Computed values

- tetragonal SeZr₃ in I4̄: HSE density of states within about 0.4 eV of the Fermi energy 0.581 states/eV per atom
- α-Cr₂Ti: optB88-vdW density of states within about 0.4 eV of the Fermi energy 0.685 states/eV per atom
- epsilon-Ti2N in P42/mnm: HSE12s density of states within about 0.4 eV of the Fermi energy 0.364 states/eV per atom
- BaPd2P4 in I4/mmm, S substituting for P, 1 in 16: HSE density of states within about 0.4 eV of the Fermi energy 0.180 states/eV per atom
- LaCuZnGa2 in I-4m2, neutral Ga vacancy, 25-atom cell: r²SCAN density of states within about 0.4 eV of the Fermi energy 0.497 states/eV per atom
- hexagonal C₂SSbZr₄ in P6̄m2, neutral Zr monovacancy (site 2 of 2), 32 atoms per supercell: mBEEF density of states within about 0.4 eV of the Fermi energy 0.361 states/eV per atom
- orthorhombic Mg₃Ni₄Sr₂Zn₃ in Cmmm: BLYP density of states within about 0.4 eV of the Fermi energy 0.545 states/eV per atom
- CaCu3S3 in R-3: r²SCAN density of states within about 0.4 eV of the Fermi energy 0.636 states/eV per atom
- cubic CaInLaZn in F4̄3m, Cd dopant on an In site, substitution level 1/8: GGA-PBEsol density of states within about 0.4 eV of the Fermi energy 0.629 states/eV per atom
- tetragonal CaPtRuSi₂ in I4̄m2, Ge dopant on a Si site, substitution level 1/10: HSE density of states within about 0.4 eV of the Fermi energy 0.256 states/eV per atom
- cubic CoCr₂Ge in F4̄3m: r²SCAN (remark: doubtful) density of states within about 0.4 eV of the Fermi energy 0.549 states/eV per atom, near-EF spin polarization 89.95 %, largest on-site spin moment 2.614 Bohr magnetons
- rhombohedral Mo₆Se₈Sr in R3̄: LDA density of states within about 0.4 eV of the Fermi energy 0.401 states/eV per atom
- trigonal NbTaTi in P3m1, neutral Ta monovacancy, 27 atoms per supercell: r²SCAN density of states within about 0.4 eV of the Fermi energy 1.346 states/eV per atom
- rock salt NZr, Ru dopant on a Zr site, Ru doping level: 6.25%: HSE density of states within about 0.4 eV of the Fermi energy 0.274 states/eV per atom
- TaRhNi2 in Amm2, neutral C interstitial, 32-atom cell: AM05 density of states within about 0.4 eV of the Fermi energy 0.530 states/eV per atom
- triclinic Ag₄Au₇Pd in P1̄: HSE density of states within about 0.4 eV of the Fermi energy 0.224 states/eV per atom
- rhombohedral Au₄Ca₃Sn in R3̄m: LDA density of states within about 0.4 eV of the Fermi energy 0.408 states/eV per atom
- cubic Au₇Bi in Fm3̄m, neutral Au on the Bi site, 32 atoms per supercell: HSE density of states within about 0.4 eV of the Fermi energy 0.243 states/eV per atom
- tetragonal Bi₃GaHf₂ in P4̄m2, neutral O in an interstitial position, 24 atoms per supercell: optPBE-vdW density of states within about 0.4 eV of the Fermi energy 0.462 states/eV per atom
- cubic IrNb₆Sn in Pm3̄, Pb dopant on a Sn site, substitution level 1/4: HSE density of states within about 0.4 eV of the Fermi energy 0.763 states/eV per atom
- triclinic CaCu₁₁Si in P1̄, neutral H in an interstitial position, 26 atoms per supercell: LDA density of states within about 0.4 eV of the Fermi energy 0.307 states/eV per atom
- Au5AgZn4 in P4/mmm, In substituting for Zn (8-fold site), 1 in 16: r²SCAN density of states within about 0.4 eV of the Fermi energy 0.239 states/eV per atom
- tetragonal Hf₃Rh₂Zr in P4/mmm, neutral Rh monovacancy, 24 atoms per supercell: HSE density of states within about 0.4 eV of the Fermi energy 0.655 states/eV per atom
- hexagonal Ag₅Pt in P6̄m2: GGA-PBEsol (remark: doubtful) density of states within about 0.4 eV of the Fermi energy 0.355 states/eV per atom
- SnSTe in R3m, neutral Sn-on-Te antisite (3-fold site), 24-atom cell: HSE density of states within about 0.4 eV of the Fermi energy 0.260 states/eV per atom
- tetragonal CoRhTi₄ in P4/mmm, neutral Rh on the Co site, 24 atoms per supercell: r²SCAN density of states within about 0.4 eV of the Fermi energy 0.696 states/eV per atom, near-EF spin polarization 5.72 %
- tetragonal Au₄Ca₃Sc in P4/mmm, Ag dopant on an Au site (14-fold site), substitution level 1/16: r²SCAN density of states within about 0.4 eV of the Fermi energy 0.575 states/eV per atom
- trigonal S₆Sn₃Te₂Ti in P3m1, neutral native Te interstitial, 36 atoms per supercell: HISS (remark: doubtful: the cells may differ in a second way, such as a distortion that only some of them made, so their differences needn't come from the stated change) density of states within about 0.4 eV of the Fermi energy 0.256 states/eV per atom
- tetragonal CaSi₂: r²SCAN density of states within about 0.4 eV of the Fermi energy 0.262 states/eV per atom
- orthorhombic La₆MnRu₁₁Sb₁₂ in Cmm2: r²SCAN density of states within about 0.4 eV of the Fermi energy 0.578 states/eV per atom, near-EF spin polarization -6.28 %, largest on-site spin moment 3.753 Bohr magnetons
- orthorhombic CuO₄Y₂ in Cmce: HSE density of states within about 0.4 eV of the Fermi energy 0.106 states/eV per atom
- cubic RhRuVZn in F4̄3m: r²SCAN density of states within about 0.4 eV of the Fermi energy 0.479 states/eV per atom